rutile vanadium dioxide (space group #136)
functional: LDA
remark: doubtful: it includes the strain energy of another functional's geometry
formation energy: -2.7 eV per atom
experiment: formation enthalpy = -713 kJ/mol (tetragonal)

TaNb$_2$N$_3$ (010) surface (space group #8), 8.8 Å thick
functional: PBEsol
density of states within about 0.2 eV of the Fermi level: 0.524 states/eV per atom

dhcp aluminum (10-10) surface (space group #194), 9.9 Å thick
functional: r2SCAN
remark: doubtful: it includes the strain energy of another functional's geometry
surface energy: 1.0 J/m²
experiment: Al (fcc, Fm-3m): mean surface energy = 1.14 J/m²

Li$_2$AgSb (space group #63)
functional: SCAN
remark: doubtful
hole mass (harmonic mean over directions): 0.210 m_e

Ta$_2$Se (space group #129), Hf atom occupying a Ta lattice site (8-fold site), 1 out of 16
functional: LDA
remark: doubtful: it includes the strain energy of another functional's geometry
substitution energy: -1.1 eV

SnBiSbSe$_4$ (space group #160), freestanding sheet, layer number N = 1
functional: HSE06
remark: doubtful
electron affinity: 4.9 eV

TiCoSi (10-10) surface (space group #189), 10.4 Å thick
functional: r2SCAN
density of states within about 0.2 eV of the Fermi level: 0.961 states/eV per atom

MgCN$_2$ (magnesium cyanamide) (space group #12)
functional: PBE0@PBE
calculated band gap: 5.8 eV